Computed values

Ti$_6$AlSi (P-6m2) | HSE06 | formation energy -0.4 eV per atom
Mg2SeBr2 (P-3m1) | LDA | formation energy -1.7 eV per atom
TaMoCN (P-3m1) | GAM | formation energy 0.2 eV per atom
CaScCu2Ga2 (P-3m1) | MACE-MPA-0 (machine-learned potential) | formation energy -0.4 eV per atom
MoZnAl$_2$ (I-4m2) | WC | formation energy -0.3 eV per atom
GaSnSb (P-3m1) | r2SCAN+SOC | formation energy -0.1 eV per atom
Hf$_2$ZrSnS$_8$ (C2/m) | r2SCAN (remark: doubtful: it includes the strain energy of another functional's geometry) | formation energy -1.4 eV per atom
Sn$_2$SiGe$_3$ (P3m1) | HSE06 | formation energy 0.1 eV per atom
MgZnZr$_6$O$_2$ (Fm-3m) | MACE-MPA-0 (machine-learned potential) | formation energy -1.1 eV per atom
KSmTe$_2$ (R-3m) | r2SCAN | formation energy -1.6 eV per atom
InGeTe$_2$ (R-3m) | SCAN | formation energy -0.2 eV per atom
ScWN$_3$ (Pm) | HSE06 (remark: doubtful: it includes the strain energy of another functional's geometry) | formation energy -1.0 eV per atom
NaLaO$_2$ (R3m) | PBEsol | formation energy -2.6 eV per atom
MgZrO$_3$ (R-3c) | MACE-MPA-0+D3(BJ) (machine-learned potential) | formation energy -3.2 eV per atom
Ba$_2$Zn (I4/mcm) | PET-MAD-S 1.6 (machine-learned potential) | formation energy -0.1 eV per atom
FePtF$_6$ (R-3) | r2SCAN+rVV10 | formation energy -2.0 eV per atom
MgIr$_4$Zn$_2$Ga (P4/mmm) | HSE06 | formation energy -0.4 eV per atom
MoVC (Cmmm) | LDA (remark: doubtful: it includes the strain energy of another functional's geometry) | formation energy -0.3 eV per atom
HfW$_2$O$_8$ (P-3m1) | vdW-DF-C09 (remark: doubtful: it includes the strain energy of another functional's geometry) | formation energy -2.6 eV per atom
BaPdLiGa (R3m) | LDA | formation energy -0.5 eV per atom
Ru$_2$CuAl$_3$ (Cmmm) | PET-OMat-S (machine-learned potential) | formation energy -0.6 eV per atom
MgHg$_2$Zn$_3$S$_6$ (P3m1) | PET-OMAD-S+D3(BJ) (machine-learned potential) | formation energy -0.7 eV per atom
ZrNiSi$_4$ (R-3m) | r2SCAN | formation energy -0.4 eV per atom
ZrOsGa (P-62m) | SevenNet-l3i5 (machine-learned potential) | formation energy -0.5 eV per atom
SrHe2TiF6 (Fm-3m) | PBEsol | formation energy -2.9 eV per atom
SrGaH$_5$ (P2$_1$) | MACE-MPA-0+D3(BJ) (machine-learned potential) | formation energy -0.3 eV per atom
WRu$_3$ (Pmmn) | r2SCAN+SOC | formation energy 0.0 eV per atom
CsKBr$_2$ (R-3m) | PET-MAD-S 1.6 (machine-learned potential) | formation energy -2.1 eV per atom
CaMg$_2$Ni$_2$ (I4/mmm) | r2SCAN | formation energy 0.0 eV per atom
La$_2$NbAsO$_8$ (I-4m2) | MS-PBEl | formation energy -2.8 eV per atom
LuTaO$_4$ (I4$_1$/a) | GAM (remark: doubtful: it includes the strain energy of another functional's geometry) | formation energy -2.8 eV per atom
Hg$_3$S$_2$Se (Imm2) | SCAN (remark: doubtful: it includes the strain energy of another functional's geometry) | formation energy -0.2 eV per atom